With r2SCAN meta-GGA, we obtain for Nb2Rh2AlSb (I-42d) a formation energy from the elements of -0.6 eV atom⁻¹.
With HSE06 hybrid DFT, we obtain for V3PtN (Pm-3m) a density of states N(E) averaged over approximately EF ± 0.2 eV of 0.662 states/eV per atom, a VRH shear modulus G of 85.26 GPa, a VRH Young's modulus of 232.7 GPa, an elastic tensor component C11 of 379.4 GPa, an elastic tensor component C12 of 239.9 GPa and an elastic tensor component C44 of 97.52 GPa.
Calculations on MnFe3PtPd (Pmm2) with r2SCAN meta-GGA yield a net magnetic moment μ of 2.3 μ_B/atom.
With r2SCAN meta-GGA, we obtain for Ti2NbSb (Ama2) (-0.75% biaxial strain in the (001) plane) an a-axis lattice constant of 5.197 Å, a length of lattice vector b of 7.265 Å, a unit-cell edge length c of 7.542 Å, a mass density of 7.241 g/cm³, an average nearest-neighbour interatomic distance of 2.683 Å and a minimum distance from Ti to its nearest neighbors of 2.599 Å.
Calculations on BaSb (C2/m) with vdW-DF-cx yield a mean atomic volume of 39 A^3/atom.
With r2SCAN meta-GGA, we obtain for ZrCo5NiGe6 (Cmm2) a distance from germanium to the furthest atom in its first coordination sphere of 2.641 Å.
Calculations on Zr2CuAsP (P3m1) (at 5 GPa) with r2SCAN meta-GGA yield a calculated band gap of 0.0 eV.
Calculations on IrB2 (Pmmn) (at 15 GPa) with DFT (PBEsol) yield a reflectance at 589 nm of 55.41 %, a n at 589 nm of 2.232, an imaginary refractive index (589 nm) of 3.095, a n at 193 nm of 2.376 and an imaginary refractive index (193 nm) of 1.753.